First-principles data

## Ti5RuIr4 (P4/mmm, no. 123)
DFT-r2SCAN results
remark: elastically unstable
volumetric mass density: 12.4 g cm⁻³

## clinopyroxene-type LiVO3
DFT-r2SCAN results
volumetric mass density: 3.03 g cm⁻³
experiment: density = 3.0005 g/cm³ (monoclinic)